With r2SCAN+U, we obtain for YPtCrO5 [I4/mmm] a net moment of 0.00 μB/atom.

With r²SCAN, we obtain for TiCo2Pt [Fm-3m] an energy of formation of -0.34 eV/atom.

Calculations on K2Na2CdSbAs [R3m] with r²SCAN yield a density of 2.85 g/cm³, an energy above competing phases of 88 meV/atom and a cohesive energy of 1.97 eV/atom.

With r²SCAN, we obtain for CsLiFeCrV2O9 [P2_1/m] a shear modulus of 28 GPa and a Young's modulus of 73 GPa.

With r²SCAN, we obtain for zirconium monogermanide (ZrGe) [Pnma] a volume of 18.8 Å³/atom.

Calculations on Mg3MnFe4Mo4O16 [P2] with r2SCAN+U yield a density of 5.21 g/cm³ and an energy above competing phases of 2 meV/atom.

Calculations on Ge2Bi5 [P2/m] with r2SCAN+rVV10 yield a density of 8.84 g/cm³, an energy above competing phases of 53 meV/atom, a cohesive energy of 2.93 eV/atom and a states at Fermi level of 0.20 per eV per atom.

Calculations on PtV2Te3 [Pmmn] with r2SCAN+rVV10 yield a density of 7.16 g/cm³, a cohesive energy of 4.30 eV/atom and a states at Fermi level of 0.439 per eV per atom.

Calculations on Ag2HgZnF4 [I-42m] with r²SCAN yield a density of 6.64 g/cm³, an energy above competing phases of 188 meV/atom and a cohesive energy of 2.82 eV/atom.

With r2SCAN+rVV10, we obtain for the (20-1) surface plane of Fr3RaPt2PbSb3 [Pm] (remark: may be polar) a surface energy of 0.38 J/m2.

With r²SCAN, we obtain for InSi [P-43n] a density of 5.22 g/cm³, an energy above competing phases of 381 meV/atom, a cohesive energy of 3.15 eV/atom and a states at Fermi level of 0.46 per eV per atom.

Calculations on Cd4MnFe4Al6S20 [I-42m] with r²SCAN yield a theoretical band gap of 0.54 eV.

With r²SCAN, we obtain for Zn2GeN2 [P2_1] a volume of 12.2 Å³/atom.

Calculations on Cu8Si25 [P-3m1] (no spin) with r²SCAN yield a volume of 17.9 Å³/atom.

Calculations on BiCuMnGeO6 [Pnma] with r2SCAN+U yield a theoretical band gap of 1.46 eV.

With r²SCAN, we obtain for FeB4N4 [R-3m] a volume of 6.7 Å³/atom.